Simulation summary

process e⁻ + ZrCl2(NH2) → ZrCl2 + NH2⁻ (dissociative attachment, gas phase) by B2GP-PLYP-D3(BJ)//ωB97X-D3(BJ) (remark: not checked against measurements) => thermodynamic threshold energy at 0 K 3.91 eV
electron-attachment-induced cleavage of vapor-phase Cl2O into neutral ClO and the atomic chlorine anion by PBE0-D3(BJ)//ωB97X-D3(BJ) (remark: not checked against measurements) => thermodynamic threshold energy at 0 K -2.17 eV
gas-phase dissociative ionization e⁻ + TiCl3(OEt) → TiCl2(OEt)⁺ + Cl + 2 e⁻ by B2GP-PLYP-D3(BJ)//ωB97X-D3(BJ) (remark: not checked against measurements) => thermodynamic threshold energy at 0 K 11.98 eV
gas-phase dissociative ionization e⁻ + Si(vinyl)3 → Si(vinyl)2⁺ + C2H3 + 2 e⁻ by B2GP-PLYP-D3(BJ)//ωB97X-D3(BJ) (remark: not checked against measurements) => thermodynamic threshold energy at 0 K 10.53 eV
formation of C3H5⁻ (allyl anion) and neutral Mn by DEA to gaseous Mn(allyl) by B2GP-PLYP-D3(BJ)//ωB97X-D3(BJ) (remark: not checked against measurements) => thermodynamic threshold energy at 0 K 0.49 eV
gas-phase dissociative electron attachment e⁻ + GeMe3(OCH2CF3) → GeMe3 + OCH2CF3⁻ by r2SCAN-D4//ωB97X-D3(BJ) (remark: not checked against measurements) => thermodynamic threshold energy at 0 K 1.57 eV
the gas-phase dissociative ionization e⁻ + GaCl2(OSiMe3) → GaCl(OSiMe3)⁺ (rearranged) + Cl + 2 e⁻ by r2SCAN-D4//ωB97X-D3(BJ) (remark: not checked against measurements) => thermodynamic threshold energy at 0 K 10.25 eV
dissociative electron attachment to gas-phase TiF producing Ti⁻ and F by B2GP-PLYP-D3(BJ)//ωB97X-D3(BJ) (remark: not checked against measurements) => thermodynamic threshold energy at 0 K 5.82 eV
the gas-phase dissociative electron attachment e⁻ + BFBr2 → BBr2⁻ + F by r2SCAN-D4//ωB97X-D3(BJ) (remark: not checked against measurements) => thermodynamic threshold energy at 0 K 5.46 eV
gas-phase dissociative ionization e⁻ + ZrF4(NHMe2) → ZrF3(NHMe2) + F⁺ + 2 e⁻ by ωB97M-V//ωB97X-D3(BJ) (remark: not checked against measurements) => thermodynamic threshold energy at 0 K 24.21 eV
dissociative ionization of gas-phase HfCl(NH2)3 by electron impact to give Hf(NH2)3⁺ + Cl + 2e⁻ by B2GP-PLYP-D3(BJ)//ωB97X-D3(BJ) (remark: not checked against measurements) => thermodynamic threshold energy at 0 K 11.32 eV
gas-phase dissociative electron attachment e⁻ + BEt3 → BEt2 + C2H5⁻ by CCSD(T)//ωB97X-D3(BJ) (remark: not checked against measurements) => thermodynamic threshold energy at 0 K 4.48 eV
gas-phase dissociative electron attachment e⁻ + Hacac → CH3C(CH)OH⁻ + CH3CO, parent molecule: acetylacetone (enol) by CCSD(T)//ωB97X-D3(BJ) (remark: not checked against measurements) => thermodynamic threshold energy at 0 K 3.47 eV
gas-phase ion-pair formation e⁻ + GaH3(py) → GaH3⁻ + pyridine⁺ + e⁻, py: pyridine by CCSD(T)//ωB97X-D3(BJ) (remark: not checked against measurements) => thermodynamic threshold energy at 0 K 9.88 eV
electron-attachment-induced cleavage of vapor-phase BH2(CO) into neutral BH(CO) and the atomic hydrogen anion by r2SCAN-D4//ωB97X-D3(BJ) (remark: not checked against measurements) => thermodynamic threshold energy at 0 K 3.01 eV
the gas-phase dissociative ionization e⁻ + SnCl3(O2CH) → SnCl2(O2CH)⁺ + Cl + 2 e⁻ by PBE0-D3(BJ)//ωB97X-D3(BJ) (remark: not checked against measurements) => thermodynamic threshold energy at 0 K 11.38 eV
gas-phase dissociative ionization e⁻ + InCl3(NHMe2) → InCl2(NHMe2) + Cl⁺ + 2 e⁻ by B2GP-PLYP-D3(BJ)//ωB97X-D3(BJ) (remark: not checked against measurements) => thermodynamic threshold energy at 0 K 16.93 eV
dissociative ionization of gas-phase MgFCl by electron impact to give MgF⁺ + Cl + 2e⁻ by r2SCAN-D4//ωB97X-D3(BJ) (remark: not checked against measurements) => thermodynamic threshold energy at 0 K 12.57 eV
gas-phase dissociative ionization e⁻ + FeCpH(CO)2 → FeCp(CO)2⁺ + H + 2 e⁻ by r2SCAN-D4//ωB97X-D3(BJ) (remark: not checked against measurements) => thermodynamic threshold energy at 0 K 10.09 eV
dissociative ionization of gas-phase WHF by electron impact to give WH⁺ + F + 2e⁻ by PBE0-D3(BJ)//ωB97X-D3(BJ) (remark: not checked against measurements) => thermodynamic threshold energy at 0 K 13.61 eV
gas-phase ion-pair formation e⁻ + Hnacnac → CH3NC(CH3)CHCCH3⁺ (rearranged) + NHMe⁻ + e⁻, parent molecule: N,N'-dimethyl-2,4-pentanediimine (enamine) by B2GP-PLYP-D3(BJ)//ωB97X-D3(BJ) (remark: not checked against measurements) => thermodynamic threshold energy at 0 K 9.10 eV
dissociative ionization of gas-phase AuCl3 by electron impact to give AuCl2⁺ + Cl + 2e⁻ by CCSD(T)//ωB97X-D3(BJ) (remark: not checked against measurements; a ground state's spin is unsure) => thermodynamic threshold energy at 0 K 12.15 eV
ionizing electron–BBr3(CO) collision producing BBr3 + CO⁺ + 2e in the gas phase by CCSD(T)//ωB97X-D3(BJ) (remark: not checked against measurements) => thermodynamic threshold energy at 0 K 13.99 eV
dissociative ionization of gas-phase BHCl by electron impact to give BCl⁺ + H + 2e⁻ by CCSD(T)//ωB97X-D3(BJ) (remark: not checked against measurements) => thermodynamic threshold energy at 0 K 12.57 eV